DFT results

According to PBEsol on HSE06 geometries, the point defect Ta_Al in alpha-aluminium oxide (charge +1, spin 1/2, about C1 symmetry, nucleus: Ta with 6 O at 1.91 to 2.09 Å, part of the defect and with the most spin) (remark: transition-metal guests' couplings missed their lab check; much of the isotropic part may be the PAW potential's error; the PAW potential made test molecules' isotropic parts too large; the orbital term is left out, and may be large; the isotropic part lacks core polarization) has an isotropic ¹⁸¹Ta hyperfine coupling a of -325 MHz.